Calculated properties

## Mo2SSe2Te in P3m1, P3m1 order with 27% unlike pairs
r2SCAN+rVV10 results
remark: doubtful: it includes the strain energy of another functional's geometry
energy relative to the P3m1 order with 8% unlike pairs: 2.024 meV/atom

## rhombohedral ordered Sn₂.₅Ge₀.₅C₂ in R3m, rhombohedral
r2SCAN+SOC results
theoretical band gap: 0.00 eV

## orthorhombic ordered In₀.₅Ga₀.₅Sb in C222, orthorhombic
r2SCAN meta-GGA results
formation energy: 0.02 eV per atom

## orthorhombic SrMn₂Sn₂O₇ in Cmcm, orthorhombic
PBE+U results
largest spin moment on one atom: 4.560 μB